First-principles data

crystal	symmetry	theory	remark	mixing energy relative to KSnS3 and KSnSe3 in the P-1 structure [meV per atom]
KSnSe2S	P-1	HSE06	doubtful: it includes the strain energy of another functional's geometry	10.19
KSnSeS2	P1	rev-vdW-DF2	doubtful: it includes the strain energy of another functional's geometry	9.920